Simulation summary

low-density a-InGaZnO4 (ρ = 5.24 g/cm³), In atom (neighbours O at 2.05, 2.09, 2.13 and 2.29 Å; nearest metal Zn at 3.07 Å; 3.71 Å from the defect) with the most spin in its sphere at an O vacancy holding one H (charge 0; as H on metal; the missing O was bonded to 1 In, 1 Ga and 1 Zn; nearest metals Zn at 1.9 Å, In at 2.3 Å, Ga at 3.2 Å, In at 3.7 Å and In at 3.8 Å) by r2SCAN (remark: a learned potential made the glass; it may ionize in a larger cell; this form is never the stable one in HSE06) -> net s spin on the atom (in its PAW sphere) 0.093 electrons, net p spin on the atom (in its PAW sphere) 0.026 electrons, net d spin on the atom (in its PAW sphere) -0.001 electrons